Compound; System; Functional; Remark; log10 of the ZPE-corrected reverse rate constant in s⁻¹ at 125 °C; log10 of the ZPE-corrected reverse rate constant in s⁻¹ at 400 °C
a Si dangling bond (backed by three C) near the interface of nitrided SiO2 on the polar faces of 4H-SiC; 0.7 Å into the 4H-SiC from interface 1, the Si face, (0001), of 4H-SiC against nitrided SiO2, total charge 0, reaction: Si-H + HCl → Si-Cl + H2; r2SCAN+rVV10 + transition-state theory with a kT/h prefactor; "one path at one site in one model; the products have a lower arrangement; not checked against measurements"; -1.0; 4.9
an O vacancy near the interface of amorphous La2O3 on amorphous SiO2; 0.3 Å into the amorphous SiO2 from interface 1, total charge 0, reaction: the O vacancy + H2 → 2 H on its cations; HISS + transition-state theory with a kT/h prefactor; "one path at one site in one model; may include a change elsewhere in the stack; not checked against measurements"; -2.2; 4.2
V_N near the interface of coherently strained Al0.25Ga0.75N on GaN(0001); 6.2 Å into the GaN from interface 2, the N face, (000-1), of GaN against Al0.25Ga0.75N, total charge +1, reaction: the N vacancy + H2 → 2 H on its cations; HISS + transition-state theory with a kT/h prefactor; "one path at one site in one model; not checked against measurements"; -14.0; -2.8
O vacancy in the near-interface region of SiO2 on strained Si0.5Ge0.5(001) (matched to Si); 5.7 Å into the amorphous SiO2 from interface 1, total charge 0, reaction: Si-Si + H2 → Si-H + H-Si; HISS + transition-state theory with a kT/h prefactor; "one path at one site in one model; not checked against measurements"; -36.4; -16.0